First-principles data

Ti6C5S (C2/m, No. 12), P = 6 GPa by PBEsol → electronic DOS in a window of about ±0.4 eV centered on the Fermi energy 0.294 states/eV per atom
Cs2LaYO4 (P2/m, No. 10) by r2SCAN → formation energy -2.88 eV/atom